DFT results

compound & case & theory & remark & 0 K thermochemical threshold energy [eV] \\
\hline
the gas-phase dissociative ionization e⁻ + BF3(OH2) → BF2(OH2)⁺ + F + 2 e⁻ & - & B2GP-PLYP-D3(BJ)//ωB97X-D3(BJ) & not checked against measurements & 13.03 \\
gas-phase dissociative ionization e⁻ + InMe(SMe) → In(SMe) + CH3⁺ + 2 e⁻ & - & PBE0-D3(BJ)//ωB97X-D3(BJ) & not checked against measurements & 10.90 \\
AlH⁻ formation through loss of neutral SiH$_{3}$O in DEA to gaseous AlH(OSiH$_{3}$) & - & B2GP-PLYP-D3(BJ)//ωB97X-D3(BJ) & not checked against measurements & 4.31 \\
formation of the NH$_{2}$⁺/SnF$_{2}$(NH$_{2}$)⁻ ion pair in electron collisions with free SnF$_{2}$(NH$_{2}$)$_{2}$ molecules & - & r2SCAN-D4//ωB97X-D3(BJ) & not checked against measurements & 10.82 \\
the gas-phase dissociative electron attachment e⁻ + RuEt → Ru⁻ + C2H5 & - & PBE0-D3(BJ)//ωB97X-D3(BJ) & not checked against measurements; a species has a lower, rearranged form; an atom's spin-orbit lowering may be too small & 1.28 \\
gas-phase dissociative ionization e⁻ + YMe → Y⁺ + CH3 + 2 e⁻ & - & B2GP-PLYP-D3(BJ)//ωB97X-D3(BJ) & not checked against measurements; a ground state's spin is unsure & 8.97 \\
dipolar dissociation (DD) channel e⁻ + SiHClI$_{2}$ → Cl⁻ + [SiHI$_{2}$]⁺ + e⁻ (gas phase) & - & PBE0-D3(BJ)//ωB97X-D3(BJ) & not checked against measurements & 8.29 \\
the gas-phase ion-pair formation e⁻ + SiH2(SMe) → SiH2⁺ + SMe⁻ + e⁻ & - & B2GP-PLYP-D3(BJ)//ωB97X-D3(BJ) & not checked against measurements & 9.94 \\
gas-phase DI process e⁻ + BCl$_{2}$(O$_{2}$CH) → 2e⁻ + BCl$_{2}$⁺ + O$_{2}$CH & - & r2SCAN-D4//ωB97X-D3(BJ) & not checked against measurements & 12.58 \\
the gas-phase dissociative electron attachment e⁻ + ZnMe(OPh) → ZnMe⁻ + OPh & - & ωB97M-V//ωB97X-D3(BJ) & not checked against measurements & 2.36 \\
the gas-phase dissociative ionization e⁻ + CF3OCF=CF2 → CF3OCCF2⁺ + F + 2 e⁻ & parent molecule: perfluoro(methyl vinyl ether) & B2GP-PLYP-D3(BJ)//ωB97X-D3(BJ) & this method's mean absolute error is over its lab check's limit & 14.11 \\
electron-impact ion-pair formation from gas-phase In(NH$_{3}$) giving NH$_{3}$⁺ + In⁻ & - & CCSD(T)//ωB97X-D3(BJ) & not checked against measurements; an atom's spin-orbit lowering may be too small & 10.07 \\